- FeGeIrV (F$\bar{4}$3m, no. 216): optB86b-vdW (remark: not the ground state) density of states within about 0.2 eV of the Fermi level 0.808 states/eV per atom, mean Fermi velocity 1.884 10⁵ m/s, spin polarisation near the Fermi level 70.28 %, largest spin moment on one atom 1.650 μB
- CdS$_{3}$SeZn$_{3}$ (R3m, no. 160): PBEsol lattice constant a 7.854 Å, lattice constant c 9.572 Å, density 4.712 g/cm³, mean distance to the nearest neighbour 2.371 Å, shortest distance from Cd to its first shell of neighbours 2.502 Å, longest distance from Cd to its first shell of neighbours 2.573 Å
- MgO$_{2}$Pb (P4mm, no. 99): rev-vdW-DF2 bulk modulus 33 GPa
- NbW$_{2}$ (Fmmm, no. 69), biaxially strained by +1.6% in the (001) plane: MACE-MPA-0 (machine-learned potential) volume 17.0 Å³ per atom
- Co$_{2}$TaTi (P4/mmm, no. 123): PBE density of states within about 0.4 eV of the Fermi level 0.861 states/eV per atom, largest spin moment on one atom 0.975 μB
- GeO$_{8}$SiZr$_{2}$ (Cmm2, no. 35): PBE0 calculated band gap 4.95 eV
- Li$_{8}$O$_{6}$Pb (R$\bar{3}$, no. 148), -3% biaxial strain parallel to (11$\bar{2}$0), zero out-of-plane strain: HSE06@PBE calculated smallest direct gap 4.572 eV
- MgSi$_{8}$Ti$_{11}$ (P4/m, no. 83), biaxially strained by +0.8% in the (001) plane: PET-MAD-S 1.6 (machine-learned potential) volume 15.5 Å³ per atom
- Ti2HfMoC4 (C2/m), -1.2% uniaxial strain along [010]: r²SCAN lattice constant a 10.37 Å, lattice constant b 3.085 Å, lattice constant c 5.417 Å, density 8.147 g/cm³, mean distance to the nearest neighbour 2.177 Å, shortest distance from Hf to its first shell of neighbours 2.239 Å
- N$_{3}$NbTaV (P3m1, no. 156), +3% [0001] uniaxial strain: revPBE (remark: doubtful) density of states within about 0.2 eV of the Fermi level 0.085 states/eV per atom
- Fe7Pt8Pd (Cmmm): PBE density of states within about 0.4 eV of the Fermi level 0.779 states/eV per atom, spin polarisation near the Fermi level -33.22 %, largest spin moment on one atom 3.028 μB
- ordered Hg$_{0.5}$Zn$_{0.5}$Se (P3m1, no. 156), lattice fixed to that of HgZnS$_{2}$: PBE (remark: without LO-TO splitting) highest zone-center phonon frequency 248 cm⁻¹